formula & case & theory & remark & result \\
\hline
MoO2F2* → MoO2F* + F* on Mo(110) precovered with 10.7 Si/nm² & supercell area of 1.12 nm² & harmonic transition-state theory on r2SCAN+rVV10//rev-vdW-DF2 & the same calculation in rev-vdW-DF2 missed its lab check on clean surfaces' barriers; no saddle, as the path falls straight to the products; may be too fast, as any rise to the separated fragments isn't counted & log10 of the fraction of gas-phase collisions with the surface that lead to reaction at 300 °C 0.0 \\
CH3OH* → CH3O* + H* on Cp-precovered Ir(111) (1.9 Cp/nm²) & supercell area of 1.61 nm² & harmonic transition-state theory on optB88-vdW//rev-vdW-DF2 & the same calculation in rev-vdW-DF2 missed its lab check on clean surfaces' barriers; the layer has a lower arrangement that the search missed; any barrier to entering the layer is left out & log10 of the probability of reaction per impinging gas molecule at 300 °C, provided the layer does not block it -3.3 \\
NH3* → NH2* + H* on Ru(10-15) precovered with 2.2 tmm nm⁻² & 1.35 nm² cell, tmm: trimethylenemethane & harmonic transition-state theory on r2SCAN+rVV10//rev-vdW-DF2 & the same calculation in rev-vdW-DF2 missed its lab check on clean surfaces' barriers; the layer has a lower arrangement that the search missed; counts from the reactant's rearranged layer; the top may be too high, as its layer is in a higher form than the reactant's; the search may have missed a lower arrangement of the layer; any barrier to entering the layer is left out & log10 of the probability of reaction per impinging gas molecule at 300 °C, provided the layer does not block it -0.5 \\